Calculated properties

Calculations on Y5Ni2As (space group I4/mcm, No. 140) with r2SCAN meta-GGA yield an ε2 at 0.5 eV excluding the intraband (Drude) term of 67, an ε2 at 0.75 eV excluding the intraband (Drude) term of 44, an ε2 at 1 eV excluding the intraband (Drude) term of 34, an ε2 at 1.25 eV excluding the intraband (Drude) term of 30, an ε2 at 1.5 eV excluding the intraband (Drude) term of 22 and an ε2 at 2 eV excluding the intraband (Drude) term of 15.
Calculations on CsNa2CeI6 (space group R3, No. 146) with r²SCAN+U yield a main component Vzz of the EFG tensor at Cs of 3.56 ×10²¹ V/m², a Cs-site field-gradient asymmetry parameter of 0.00, a magnitude of CQ(Cs) of 0.295 MHz and a maximum cesium nuclear quadrupole resonance (NQR) frequency of 0.063 MHz.
With r2SCAN meta-GGA, we obtain for SrAg2Al2 (space group I4/mmm, No. 139) a main component Vzz of the EFG tensor at Ag of 4.52 ×10²¹ V/m², an Ag-site field-gradient asymmetry parameter of 0.00 and a main component Vzz of the EFG tensor at Al of -0.02 ×10²¹ V/m².
With r²SCAN shifted to the HSE06 gap, we obtain for CeAgPa2O8 (space group F222, No. 22) a zero-frequency electronic refractive index of 2.45, a high-frequency dielectric constant of 6.01, a refractive index n (λ = 589 nm) of 3.24, a long-wavelength birefringence of 0.229, a birefringence at 589 nm of 1.630 and an E_onset (direct absorption, α = 1/μm) of 2.08 eV.
Calculations on MnCoNi4 (space group Pmmm, No. 47) with r2SCAN meta-GGA yield a shear modulus G of 90.9 GPa, an elastic modulus (E) of 235 GPa, a Poisson's ratio of 0.29, a theoretical density of 8.73 g/cm³, a bulk modulus under hydrostatic loading of 190 GPa and a Ranganathan–Ostoja-Starzewski anisotropy index of 1.5.
Calculations on Ti3Mn2Al (space group P4/mmm, No. 123) with r2SCAN meta-GGA yield an ε2 at 0.5 eV excluding the intraband (Drude) term of 21, an ε2 at 0.75 eV excluding the intraband (Drude) term of 28, an ε2 at 1 eV excluding the intraband (Drude) term of 32, an ε2 at 1.25 eV excluding the intraband (Drude) term of 22, an ε2 at 1.5 eV excluding the intraband (Drude) term of 23 and an ε2 at 2 eV excluding the intraband (Drude) term of 37.
Calculations on AgTi2S4 (space group Fd-3m) with r2SCAN meta-GGA yield a 4d orbital population per Ag atom (occupied states) of 9.7, an EF-referenced center of mass of the occupied Ag 4d partial DOS of -4.42 eV, a 3d orbital population per Ti atom (occupied states) of 2.6, an EF-referenced center of mass of the occupied Ti 3d partial DOS of -3.39 eV, a 3p orbital population per S atom (occupied states) of 4.7 and an EF-referenced center of mass of the occupied S 3p partial DOS of -3.97 eV.
Calculations on K8P2Po (space group Immm, No. 71) with r²SCAN+rVV10 yield an n-type DOS effective mass of 0.21 mₑ, an effective DOS Nc (T = 300 K) of 2.4e+18 cm^-3, a ΔE to next CB of 1.15 eV, an effective mass of a hole (m*h) of 5.4 mₑ, a density of states effective mass of holes of 14 mₑ and a 300 K effective density of valence-band states NV of 1.4e+21 cm^-3.
With r2SCAN meta-GGA, we obtain for VFePdPt (space group I-4m2, No. 119) a mean Bader effective charge QB of V of 1.19 e, a mean Bader effective charge QB of Fe of 0.46 e, a mean Bader effective charge QB of Pd of -0.57 e and a mean Bader effective charge QB of Pt of -1.07 e.
Calculations on Sr3Co4Si4 (space group I-43m, No. 217) with r2SCAN meta-GGA yield a ⟨V_Bader⟩(Sr) of 17.5 Å^3, a ⟨V_Bader⟩(Co) of 15.2 Å^3 and a ⟨V_Bader⟩(Si) of 21.0 Å^3.
Calculations on CoNi2Ga4 (space group I4/mmm) with r2SCAN meta-GGA yield a mean Bader effective charge QB of Co of -0.30 e, a mean Bader effective charge QB of Ni of -0.40 e and a mean Bader effective charge QB of Ga of 0.27 e.
With r2SCAN meta-GGA, we obtain for NaGe(CO3)(PO4) (space group P21/m, No. 11) a main component Vzz of the EFG tensor at Na of 1.26 ×10²¹ V/m², a Na-site field-gradient asymmetry parameter of 0.85, a magnitude of CQ(Na) of 3.16 MHz, a maximum sodium nuclear quadrupole resonance (NQR) frequency of 1.76 MHz, a main component Vzz of the EFG tensor at Ge of -3.98 ×10²¹ V/m² and a Ge-site field-gradient asymmetry parameter of 0.20.